crystal	method	B_0 [GPa]	observed
hcp Pd	PET-OMAD-S (machine-learned potential)	196	Pd (Fm-3m): bulk modulus = 189 GPa (isothermal)